Within r2SCAN+rVV10, BiAsSe3 (space group R3m) is found to have an atomic volume of 26.0 Å³ per atom.

Ga4BiSb3 (space group P-43m) was studied in DFT-PBEsol, where its atomic volume equals 29.3 Å³ per atom.

In2Al2PAs3 (space group P-4m2) was studied in BEEF-vdW, where its atomic volume equals 25.9 Å³ per atom.

Within DFT (r2SCAN), YScAl2N4 (space group R3m) (-1.6% (10-10) biaxial strain) is found to have an atomic volume of 10.4 Å³ per atom.

Ca2PH (space group P-3m1) was studied in DFT-PBEsol, where its atomic volume equals 22.9 Å³ per atom.

RbKPdC2 (space group P3m1) was studied in hybrid DFT (HSE06), where its atomic volume equals 25.6 Å³ per atom.

Within DFT-PBEsol, Ba2HfS4 (space group I4/mmm) (-2.25% (001) biaxial strain) is found to have an atomic volume of 25.8 Å³ per atom.

BeSe2 (space group C2/m) was studied in DFT-PBEsol, where its atomic volume equals 18.5 Å³ per atom.